pristine copper (111) substrate, surface Cu atom (bonded to H and 9 Cu, and to B of the adsorbate; 0.1 Å above the adsorbate-free surface's top heavy atom) beside the adsorbed product of the step BH3 → BH2* + H*, at a coverage of 1.14/nm²; r2SCAN on r2SCAN+rVV10 geometries (remark: the product may have lower forms); ground-state Bader charge of Cu 0.09 e; q_Bader(Cu) with the core hole (hole charge included) 0.60 e